Simulation summary

Formula & Symmetry & Case & Method & Remark & Highest optical phonon frequency at Γ [cm-1] & experimental value \\
\hline
dialuminum trisulfide (Al2S3) & R-3c, No. 167 & +1.5% (0001) biaxial strain & PET-MAD-S 1.6 (machine-learned potential) & without LO-TO splitting & 412 & - \\
B2 iron monoaluminide & - & - & EAM (force field) & without LO-TO splitting & 268 & - \\
Li3Hg & Fm-3m, No. 225 & - & PET-OMat-S (machine-learned potential) & without LO-TO splitting & 348 & - \\
germanium disulphide (GeS2) & Ibam, No. 72 & - & rVV10 & without LO-TO splitting & 420 & - \\
Ti3Mo3Ge5 & Cm, No. 8 & - & PET-OMAD-S (machine-learned potential) & without LO-TO splitting & 332 & - \\
WGeSi & I4mm, No. 107 & pressure: 12 GPa & GGA-PBEsol & without LO-TO splitting & 397 & - \\
ScCu2 & I4/mmm, No. 139 & - & GGA-PBEsol & without LO-TO splitting & 266 & - \\
hexagonal close-packed elemental magnesium & - & -1.2% (11-20) biaxial strain & MEAM (force field) & without LO-TO splitting & 258 & unstrained Mg (hcp, P63/mmc): highest zone-centre phonon = 7.23 THz, or 241 cm⁻¹ (290 K, Γ3+ mode, from force-constant fit to measured phonon data) \\
TiGe & P63/mmc & on the lattice of SnGe & GGA-PBE & without LO-TO splitting & 155 & - \\
CuAlSSe & R3m, No. 160 & - & PET-MAD-S 1.6 (machine-learned potential) & without LO-TO splitting & 520 & - \\
LaZrTaO6 & P312, No. 149 & - & PET-OMat-S (machine-learned potential) & without LO-TO splitting & 711 & - \\
HfNbTiO6 & Imm2, No. 44 & - & MACE-MPA-0 (machine-learned potential) & without LO-TO splitting & 620 & - \\